DFT results

A dilute Bi dopant in L12 Mn3Ge in Pm-3m was studied in r2SCAN (remark: it replaces Ge; with a chemical potential of -0.48 eV for the replaced atom), where its solution energy referenced to the solute's elemental chemical potential equals 1.27 eV.

Within r2SCAN+rVV10, a dilute Mn solute in 1T-VS2 in P-3m1 (remark: it replaces V; with a chemical potential of -3.08 eV for the replaced atom) is found to have a solution energy referenced to the solute's elemental chemical potential of -2.23 eV.